crystal  symmetry  functional  remark  heat of formation [eV atom⁻¹]
YSeCl  Pmmn  r2SCAN+D3(BJ)  -  -2.42
Ca$_{2}$MgCu$_{2}$  Immm  BEEF-vdW  -  -0.16
PtSbS  P2$_{1}$3  BEEF-vdW  -  -0.40
Fe$_{3}$CoN$_{4}$  P$\bar{4}$3m  rSCAN  -  -0.04
Mg$_{2}$Cd$_{2}$S$_{3}$Se  P4/mmm  MACE-MPA-0 (machine-learned potential)  -  -0.90
CrC$_{2}$  P6/mmm  DFT (PBEsol)  not the ground state  0.90
AuAlTiSe4  I-4  SCAN  -  -0.76
C$_{6}$ClI$_{2}$N$_{3}$O$_{6}$  C2  r2SCAN+D3(BJ)  doubtful: it includes the strain energy of another functional's geometry  0.02
Cs$_{2}$MgSnTe$_{4}$  I$\bar{4}$2m  hybrid DFT (HSE06)  -  -0.89
KLiCdO$_{2}$  C2/m  SevenNet-0 (machine-learned potential)  -  -1.38
YNiAl4Ga2  R-3m  PET-OMat-S (machine-learned potential)  -  -0.36
HT-TiPtGe  Pnma  DFT (r2SCAN)  -  -0.86